{"formula": "the reaction Ni(EtCp)2* → Ni(cyclo[C(CHCH3)CHCHCHCH])(EtCp)* + H* on Ni/Si-terminated NiSi(111) precovered with 3.9 CH3 per nm²", "case": "1.54 nm² cell", "xc": "rev-vdW-DF2", "C-H distance in the transition state (breaking bond) [Å]": 1.61, "magnitude of the transition state's imaginary frequency (rigid slab) [cm-1]": 661, "net Bader charge on the adsorbate in the transition state [e]": -0.81, "zero-point correction to the forward barrier [eV]": -0.17}
{"formula": "HfZrO₄", "sg": "P1̄, no. 2", "case": "point defect Se_O, an ordered alloy, on the 2i site with 1 Hf + 2 Zr + 1 O neighbours at a mean 2.20 Å", "xc": "r2SCAN with HSE06 band edges", "zero phonon line (electron capture at charge +2) [eV]": 2.92, "relaxation energy (electron capture at charge +2) [eV]": 2.01, "mean phonon energy (electron capture at charge +2) [meV]": 41, "lower bound on the Huang Rhys factor (electron capture at charge +2)": 48.9, "classical barrier to nonradiative capture (electron capture at charge +2) [eV]": 0.10, "emission width at 300 K (electron capture at charge +2) [eV]": 0.83}
{"formula": "a-InGaZnO (In:Ga:Zn = 5:1:6)", "case": "O atom (bonded to 1 In and 3 Zn; 2.89 Å from the defect) at an O vacancy holding one H (charge +1; as H on metal; the missing O was bonded to 2 In and 2 Zn; nearest metals Zn at 1.7 Å, In at 2.0 Å, In at 2.6 Å, Zn at 2.8 Å and Zn at 3.0 Å)", "xc": "LAK on r2SCAN geometries", "remark": "such values missed their lab check; a learned potential made the glass", "quadrupole coupling C_Q of ¹⁷O [MHz]": 2.54}
{"formula": "zinc-blende SiGe", "sg": "F-43m", "case": "Re on Si's site, an ordered alloy, charge +1, spin 1, about Td symmetry, nucleus: Ge with 3 Si at 2.41 Å and 1 Re at 2.46 Å, 2.46 Å from the atom with the most spin, mean of 4 alike", "xc": "DFT-HSE06", "remark": "a mean over unlike nuclei or directions", "net spin on the atom (in its Voronoi cell) [electrons]": -0.023, "net s spin on the atom (in its PAW sphere) [electrons]": -0.008, "net p spin on the atom (in its PAW sphere) [electrons]": -0.045, "net d spin on the atom (in its PAW sphere) [electrons]": 0.012}
{"formula": "a-GaZnO (Ga:Zn = 2:1)", "case": "Ga atom (bonded to 4 O at 1.78 to 1.88 Å), defect-free, quenched sample 4", "xc": "DFT-r2SCAN", "remark": "such values missed their lab check; a learned potential made the glass", "quadrupole coupling C_Q of ⁷¹Ga [MHz]": 29.0, "field-gradient asymmetry η": 0.79}
{"formula": "gas-phase oxidative addition NbCp(CO)3 + H2O → NbHCp(OH)(CO)3", "xc": "transition-state theory with Eckart tunneling on ωB97M-V//ωB97X-D3(BJ)", "remark": "this method missed its lab check on rates; may be far slower at low pressure", "log10 of the reaction probability per collision (100 °C, high-pressure limit)": -8.1, "log10 of the reaction probability per collision (200 °C, high-pressure limit)": -7.4, "log10 of the reaction probability per collision (300 °C, high-pressure limit)": -6.9, "log10 of the reaction probability per collision (400 °C, high-pressure limit)": -6.4}
{"formula": "a-InZnO (In:Zn = 1:1)", "case": "In atom (bonded to 5 O; 3.05 Å from the defect) at an O vacancy (charge 0; the missing O was bonded to 3 In and 1 Zn; nearest metals Zn at 1.6 Å, In at 2.0 Å, In at 2.0 Å, In at 2.9 Å and In at 3.1 Å)", "xc": "DFT-r2SCAN", "remark": "such values missed their lab check, which had only other elements; a learned potential made the glass", "quadrupole coupling C_Q of ¹¹⁵In [MHz]": -89, "field-gradient asymmetry η": 0.34}
{"formula": "unmodified β-Ga₂O₃(010) surface", "case": "reaction Ga* + 3 CH3SH(g) → Ga vacancy holding 3 H + Ga(SCH3)3(g) at a top Ga atom (originally bonded to 3 O), 1.37 nm² cell", "xc": "HSE06-D3(BJ)//r2SCAN+rVV10", "remark": "r2SCAN+rVV10 missed its lab check on which materials etch; the surface is metastable, as it has a lower form", "overall reaction energy per atom removed [eV]": -3.34}
{"formula": "wurtzite GaN", "sg": "P63mc", "case": "Cd on Ga's site next to Si on Ga's site, in its lowest form at each charge", "xc": "DFT-HSE06", "remark": "not checked against measurements", "relaxation volume (charge +1, Fermi level at the valence band top) [Å³]": 3.3, "relaxation volume (charge +1, Fermi level at the conduction band bottom) [Å³]": 9.4, "slope of the formation energy with tensile biaxial strain in the (001) plane (charge +1, Fermi level at the valence band top) [meV/%]": -73, "slope of the formation energy with tensile strain under uniaxial stress along [100] (charge +1, Fermi level at the valence band top, minimum over orientations) [meV/%]": -65, "slope of the formation energy with tensile strain under uniaxial stress along [100] (charge +1, Fermi level at the valence band top, maximum over orientations) [meV/%]": 3}
{"formula": "the transition state of the gas-phase silylation Cu(iPr-amd) + SiHCl3 → Cu(SiCl3) + HiPr-amd", "case": "singlet path; HiPr-amd: N,N'-diisopropylacetamidine, iPr-amd: N,N'-diisopropylacetamidinate", "xc": "ωB97X-D3(BJ)", "Cu-N distance (breaking bond) [Å]": 1.88, "Cu-N Mayer bond order (breaking bond)": 0.73, "H-Si distance (breaking bond) [Å]": 1.64, "H-Si Mayer bond order (breaking bond)": 0.79, "Cu-Si distance (forming bond) [Å]": 2.64, "Cu-Si Mayer bond order (forming bond)": 0.16}
{"formula": "polar orthorhombic (Pca21) ZrO2 with Mg on 3.12% of the cation sites and Nb on 6.25% of the cation sites", "case": "stress-free, one quasi-random Zr29Nb2MgO64 cell, uniform polarization reversal with oxygen crossing the cation planes, through Pbcm", "xc": "DFT (LDA)", "remark": "the same calculation in r2SCAN+rVV10 missed its lab check; real films switch at far lower fields", "intrinsic coercive field from the path's steepest slope (forward) [MV/cm]": 13.9, "intrinsic coercive field from the path's steepest slope (backward) [MV/cm]": 14.0}
{"formula": "Ni₃Si", "sg": "Pm3̄m, no. 221", "case": "point defect Cdᵢ", "xc": "optB86b-vdW on r2SCAN geometries", "remark": "not checked against measurements; it pushes an atom of Ni off its site", "solution energy (against bulk Cd) [eV]": 4.81}
{"formula": "monoclinic (P21/c) Hf0.5Zr0.5O2 with Tb on 18.8% of the cation sites and compensating vacancies on 4.69% of the O sites", "case": "stress-free, one quasi-random Hf13Zr13Tb6O61 cell", "xc": "HSE06 on r2SCAN+rVV10 geometries", "remark": "not checked against measurements; the polar phase is strongly distorted; a more distorted form of the stress-free polar phase is lower", "energy relative to the polar Pca21 phase [meV per formula unit]": -33.0}
{"formula": "diffusion of the interstitial O along the coincidence interface of C54 TiSi2(001) with two sheets of graphene", "case": "matched at 1:4 surface cells, rotated by 0.1°, graphene strained by -2.8% and -3.4%, with a the shortest axis and c the longest", "xc": "rev-vdW-DF2", "remark": "the same calculation in r2SCAN missed its lab check; an idealized interface", "migration barrier (along [110]) [eV]": 1.53, "migration barrier (in the plane, perpendicular to [110]) [eV]": 1.36, "migration barrier in the easiest direction minus the bulk's [eV]": 0.99, "migration barrier in the easiest direction minus the bulk's, plus the segregation energy [eV]": -1.57}
{"formula": "the reaction Hf(NH2)CpCl* → HfCpCl* + NH2* on Hf/N-terminated HfN(100)", "xc": "harmonic transition-state theory on rev-vdW-DF2", "remark": "this method missed its lab check on barriers", "log10 of the forward rate constant in s⁻¹ (200 °C)": 2.2, "log10 of the forward rate constant in s⁻¹ (300 °C)": 4.0, "log10 of the forward rate constant in s⁻¹ (400 °C)": 5.3, "log10 of the backward rate constant in s⁻¹ (300 °C, per site at unit coverages)": 9.6}
{"formula": "gas-phase protolysis Ni(CH2CHCH2)Cp + (CH3)2NNH2 → Ni(CH3N(CH3)NH)Cp + CH3CHCH2", "xc": "ωB97X-D3(BJ)", "Ni-C distance (reacting bond in the first reactant) [Å]": 1.94, "Ni-C Mayer bond order (reacting bond in the first reactant)": 1.96, "Hirshfeld charge on the Ni in the first reactant [e]": 0.10, "H-N distance (reacting bond in the second reactant) [Å]": 1.01, "H-N Mayer bond order (reacting bond in the second reactant)": 0.99}
{"formula": "the reactant complex of the gas-phase abstraction Cu(P(CH3)3)(acac) + Cl → Cu(P(CH2)(CH3)2)(acac) + HCl", "case": "doublet; acac: acetylacetonate", "xc": "r2SCAN-D4//ωB97X-D3(BJ)", "remark": "not checked against measurements", "enthalpy at 298 K relative to the separated reactants [kJ/mol]": -251.7}
{"formula": "NH* on Ir(100)", "case": "1.19 nm² cell", "xc": "optB88-vdW//rev-vdW-DF2", "mean formation energy per adsorbate (13.4 per nm², against NH3(g) and H2(g)) [eV]": 0.44}
{"formula": "Si dangling bond (backed by three O) with added NH2 near the interface of SiO2 on Si0.75Ge0.25(001) strained to Si", "case": "3.6 Å into the amorphous SiO2 from interface 2", "xc": "HISS", "remark": "one site in one model; shallow levels aren't counted; a lower structure may be missing", "stable charge across the gap of Si0.75Ge0.25 [e]": 0.00}
{"formula": "gas-phase dissociative electron attachment e⁻ + V(NtBu)I3 → VI3⁻ + NtBu", "xc": "PBE0-D3(BJ)//ωB97X-D3(BJ)", "remark": "not checked against measurements; the double hybrid and the other functionals disagree", "thermochemical threshold energy at 0 K [eV]": 0.45}
{"formula": "β-Si₃N₄(0001) (6.0 OH/nm², 6.0 NH/nm²)", "case": "Si atom (bonded to 3 Cl and Si, and to O of the surface) of intact adsorbed Si2Cl6, coverage 0.67 per nm²", "xc": "HSE06 ΔSCF on r2SCAN+rVV10 geometries", "remark": "not checked against measurements; the surface is metastable, as it has a lower form; partly dissociated, with a bond stretched by over 18%; a bond of the surface opens", "core-level Si 2p3/2 binding-energy shift (relative to Si bonded to 3 Cl and Si in gaseous Si2Cl6) [eV]": -0.98}
{"formula": "gas-phase dissociation InH(NMe3)⁻ (in loosely held pieces) → In(NMe3)⁻ (as loosely held pieces) + H", "xc": "ωB97M-V//ωB97X-D3(BJ)", "remark": "not checked against measurements; the ion is at best metastable; a dipole-bound anion wouldn't show in this basis", "dissociation energy at 0 K [eV]": 2.52}
{"formula": "RuO2", "sg": "P42/mnm", "case": "S trapped at a vacancy of Ru, S next to 3 O", "xc": "r2SCAN+rVV10 on rescaled r2SCAN geometries", "remark": "not checked against measurements; run without spin, though r2SCAN would give the crystal moments", "binding energy of interstitial S to the vacancy (positive if they attract, without zero-point energy) [eV]": 4.77, "binding energy of interstitial S to the vacancy (positive if they attract, with zero-point energy from r2SCAN) [eV]": 4.80}
{"formula": "antipolar o-Hf₀.₇₅Zr₀.₂₅O₂ (Pbca) with 6.25% Ga cation substitution compensated by 1.56% vacancies on the O sublattice", "case": "stress-free, one quasi-random Hf23Zr7Ga2O63 cell", "xc": "r2SCAN+rVV10", "volume per cation site [Å³]": 32.86}